{"compound": "SiO2 (amorphous, Si:OH = 6:1, model formula Si36O75H6)", "system": "reaction Si-OH + HBr → Si-Br + H2O of one molecule with one Si-OH bond, mean from a sample of 3 typical bonds", "method": "PBE0-D3(BJ) on r2SCAN+rVV10 geometries", "remark": "barely checked against measurements; the glass is a bond-switching model; probably about 0.2 eV too low, to judge by coupled cluster on molecules; a higher saddle may lie on the way; at some sites it includes a lasting rearrangement of the glass; at some sites a higher saddle may lie on the way", "E(TS) − E(free molecule) − E(empty glass) [eV]": 0.99}
{"compound": "α-cristobalite SiO2(101) with 4.9 single silanols per nm²", "system": "reaction O-VOCl2* + H2O + H2O → O-VOCl(OH)* + HCl + H2O (co-reactant's ligand exchange; following O-H* + VOCl3 → O-VOCl2* + HCl; the grafted V is bonded to one O of the surface), 1.63 nm² cell", "method": "ωB97M-V//r2SCAN+rVV10", "remark": "not checked against measurements", "co-adsorption energy of both molecules before reaction, negative if bound [eV]": -1.15, "energy of reaction between isolated reactants and isolated products [eV]": 0.09, "reaction energy excluding product desorption (separated reactants to adsorbed products) [eV]": -0.55, "total E_des of the two product gases [eV]": 0.65}
{"compound": "OH adsorbed on the mixed aluminum/rhodium-terminated (110) face of RhAl already covered with 5.9 Al(CH3) species per square nanometer", "system": "1.01 nm² surface supercell", "method": "rev-vdW-DF2", "remark": "this method missed its lab check on clean surfaces; the surface itself rearranges", "formation energy relative to H2O(g) and H2(g) [eV]": -0.62, "adsorption energy penalty vs. the clean surface (positive = weaker binding) [eV]": 0.06}
{"compound": "wurtzite ZnO", "space_group": "P63mc", "system": "Cu on Zn's site next to interstitial Li, charge 0, atom: O with 1 Cu at 1.85 Å, 3 Zn at 1.99 to 2.02 Å and 1 Li at 2.17 Å, 1.8 Å from the defect", "method": "r2SCAN ΔSCF", "remark": "such values missed their lab check", "O 1s core-level shift relative to the perfect crystal [eV]": 0.30, "O 1s initial-state CLS vs. defect-free bulk [eV]": 0.33, "core-hole screening component of the oxygen 1s XPS chemical shift vs. the defect-free crystal [eV]": -0.03}
{"compound": "a Si vacancy with N in place of C beside it near the interface of nitrided SiO2 on the polar faces of 4H-SiC", "system": "3.2 Å into the 4H-SiC from interface 1, the Si face, (0001), of 4H-SiC against nitrided SiO2", "method": "r²SCAN", "remark": "one site in one model; includes a wider rearrangement of the stack; a broken-symmetry spin state; the same calculation in HSE06 missed its lab check", "Fermi level above the 4H-SiC VBM at which charge states +1 and 0 have equal formation energy [eV]": 0.00}
{"compound": "indium gallium oxide (amorphous, 1 In per 5 Ga)", "system": "Ga atom (bonded to 4 O; 2.86 Å from the defect) at interstitial H (charge +1; as a hydroxyl; nearest metals Ga at 2.3 Å, In at 2.4 Å, Ga at 2.5 Å, In at 2.7 Å and Ga at 2.8 Å)", "method": "HSE06 on r2SCAN geometries", "remark": "such values missed their lab check; a learned potential made the glass", "⁷¹Ga quadrupolar coupling constant C_Q [MHz]": -17.3}
{"compound": "Ga dangling bond (backed by three N) after F addition, near the interface of Si3N4 on the polar faces of GaN", "system": "interface 1 (Si3N4 on Ga-polar GaN(0001)), 0.6 Å into the GaN", "method": "HISS", "remark": "one site in one model; a metastable level in HSE06; the glass itself may hold the carrier; a lower structure may be missing; the passivant also bonds to other atoms; involves a charge at which the stack's own anions bond to each other; the carrier is trapped on other atoms nearby; the same calculation in HSE06 missed its lab check", "Et − Ev (+2/0), GaN [eV]": 0.96}
{"compound": "AlN(10-10), with one NH2 on each top Al and one H on each top N", "system": "Cl atom (in Cl3Ti; bonded to Ti; accepting 2 H bonds from N; one of 2 alike) of the adsorbed product of the step N-H* + TiCl4 → N-TiCl3* + HCl, coverage 1.08 per nm²", "method": "HSE06 ΔSCF on r2SCAN+rVV10 geometries", "remark": "its lab check passed, but had no case like this; the product may have lower forms", "Cl 2p3/2 BE (vs. E_vac of the adsorbate-free surface, one-point calibration to experiment) [eV]": 202.06}